Task: estimate the rev-vdW-DF2 result for CH<sub>3</sub>* on Mo(111) (remark: this method missed its lab check).
Answer: E<sub>ad</sub> (negative = bound) -2.44 eV and formation energy ΔE<sub>f</sub> with respect to gaseous CH<sub>4</sub> and H<sub>2</sub> 0.02 eV

Task: estimate the detailed balance with unit sticking on optB88-vdW//rev-vdW-DF2 result for SiH<sub>3</sub>OC(CH<sub>3</sub>)(CHC(CH<sub>3</sub>)(O)) adsorbed on the Cu (111) facet (remark: the same calculation in rev-vdW-DF2 missed its lab check on binding energies; a lower, chelated state may have been missed; some starts fell apart, so it may be short-lived).
Answer: desorption rate constant at 200 °C, log10(k/s⁻¹) 9.7, desorption rate constant at 300 °C, log10(k/s⁻¹) 11.1 and desorption rate constant at 400 °C, log10(k/s⁻¹) 11.9

Q: What does DD-r2SCAN give for Hg on Si's site in zinc-blende SiGe (F-43m) (an ordered alloy, net spin 1 μB at charge -1 and 0 μB at charge -2) (remark: such barriers missed their lab check, and real ones can be far lower)?
A: The classical electron capture barrier at charge -1 from the configuration coordinate diagram is 0.22 eV, the Marcus barrier height for electron trapping at the defect with charge -1 is 0.31 eV and the Marcus activation energy for hole capture by the defect in charge state -2 is 0.62 eV.

Task: estimate the r2SCAN+rVV10 result for an O vacancy near the interface of amorphous HfO2 on monolayer WS2 (1.1 Å into the amorphous HfO2 from interface 1, total charge +2, reaction: H in the O vacancy + H on a nearby anion → the vacancy + H2) (remark: one path at one site in one model; may include a change elsewhere in the stack; the reactants have a lower arrangement; only H's modes are counted; not checked against measurements).
Answer: ZPE correction to the forward barrier (H) -0.125 eV, ΔE<sub>ZPE</sub>‡ (forward, D) -0.089 eV, zero-point energy correction to the reverse barrier for hydrogen -0.066 eV, ZPVE correction to the reverse reaction barrier with D -0.046 eV, ZPE(final state) − ZPE(initial state), H isotope -0.060 eV and reaction-energy shift from zero-point motion for ²H -0.042 eV